Computed values

Within HSE06, tetragonal ordered ZnSe₀.₅Te₀.₅ [P4/mmm, no. 123] is found to have a calculated energy band gap of 0.00 eV. Experimentally, ZnSe0.5Te0.5 (alloy, F-43m) has a band gap of 2.12 eV.
orthorhombic AgAl₃ [Pmmm, no. 47] (on the lattice of NiAl3) was studied in HSE06, where its calculated energy band gap equals 0.00 eV.